We ran r2SCAN with HSE06 band edges on As on S's site in SrS2 in I4/mcm and found that its (+/0) defect level above the top of the valence band is 0.03 eV, its (+/0) defect level below the bottom of the conduction band is 2.32 eV, its (0/−) defect level above the top of the valence band is 0.80 eV and its (0/−) defect level below the bottom of the conduction band is 1.55 eV.